reaction of the OH⁻ anion with Si(NH2)3–N(CH3)2 (model compound for SiCN) that cleaves the Si–N linkage in water, 3 additional explicit H₂O, etchant at 1 mol L⁻¹, associative reaction path by ωB97M-V/C-PCM//B3LYP-D4 (remark: this method missed its lab check) -> Gibbs energy of the reactant complex relative to the separated reactants (25 °C) 48.9 kJ/mol, Gibbs energy of the first transition state relative to the separated reactants (Si-O forms and H transfer, 25 °C) 76.0 kJ/mol, Gibbs energy of the first intermediate relative to the separated reactants (adduct, 25 °C) 57.7 kJ/mol, Gibbs energy of the second intermediate relative to the separated reactants (adduct, 25 °C) 26.5 kJ/mol, Gibbs energy of the third transition state relative to the separated reactants (Si-N breaks, 25 °C) 28.4 kJ/mol, Gibbs energy of the product complex relative to the separated reactants (25 °C) -34.0 kJ/mol
electron-impact dissociative attachment of SeS2 gas forming SeS and S⁻ by ωB97M-V//ωB97X-D3(BJ) (remark: not checked against measurements; spin-contaminated) -> thermochemical threshold energy at 0 K 0.16 eV